Simulation summary

| crystal | method | remark | P-H distance in the transition state (breaking bond) [Å] | magnitude of the transition state's imaginary frequency (rigid slab) [cm-1] | net Bader charge on the adsorbate in the transition state [e] | zero-point correction to the forward barrier [eV] |
|---|---|---|---|---|---|---|
| PH$_{3}$* → PH$_{2}$* + H* step on the Si-terminated RhSi(011) slab (MnP prototype, axes b < a < c) | rev-vdW-DF2 | the barrier may be too low, as DFT didn't follow the whole path | 2.08 | 355 | 0.13 | -0.09 |
| PH$_{2}$* → PH* + H* step on the Si-terminated IrSi(011) slab (axes b < a < c) | rev-vdW-DF2 | - | 1.86 | 796 | -0.23 | -0.13 |